Computed values

Sr2HfS4 (I4/mmm, no. 139), on the lattice of Ba2HfS4; r²SCANh; computed smallest direct gap: 1.965 eV; median energy of optical excitations: 5.948 eV
KBaHgBi (F-43m, no. 216); HSE; computed smallest direct gap: 1.321 eV